crystal  space group  case  functional  remark  result
wurtzite ZnO(10-10) fluorinated to 11.9 F/nm²  -  O atom (in C5H7O2; bonded to C, and to Zn of the surface; accepting an H bond from O) of reacted acetylacetone (enol) (split into C5H7O2 (on Zn) and H (on O)), areal coverage of 0.75 per square nanometer  PBEsol ΔSCF on r2SCAN+rVV10 geometries  its lab check passed, but had no case like this; the surface is metastable, as it has a lower form; other products may be lower  core-level O 1s binding energy (from the vacuum level of the adsorbate-free surface, calibrated to one measured line) 537.94 eV; core-level O 1s binding-energy shift (relative to the substrate's own line) 0.75 eV
CuAu-I ordered In0.5Ga0.5As  P-4m2  (H_i + S_As) complex, In and Ga in alternate (001) planes (the real alloy is mostly random), charge 0, Cs symmetry, local vibrational mode: the 5th highest of 5  r2SCAN  may lie within the host's longitudinal optical band  isotope shift of the harmonic wavenumber (³⁴S in place of ³²S at the defect's S) -6.8 cm-1
Dy2O3  Ia-3  interstitial Pd  r2SCAN  this charge state isn't settled  Bader charge of the Pd atom (defect charge +2) 0.70 e
non-crystalline In–Ga–Zn oxide with [In]:[Ga]:[Zn] = 1:4:1  -  O atom (bonded to 3 Ga; 3.38 Å from the defect) at interstitial H (charge +1; as a hydroxyl; nearest metals Ga at 2.3 Å, Ga at 2.6 Å, In at 2.7 Å, Zn at 3.0 Å and Ga at 3.2 Å)  r2SCAN  such values missed their lab check; a learned potential made the glass  quadrupole coupling C_Q of ¹⁷O 6.00 MHz; field-gradient asymmetry η 0.41